Computed values

At the DFT-PBEsol level, Fr3NaBrCl3 (Amm2) shows a median of the optical transition energies of 9.471 eV.